rhombohedral LaAlO3 (R-3c), F on O's site by DFT-r2SCAN (remark: this charge state isn't settled) → distance between F and its nearest neighbor Al in the 0 charge state 2.01 Å, Δr(F) from the lattice site, q = 0 0.11 Å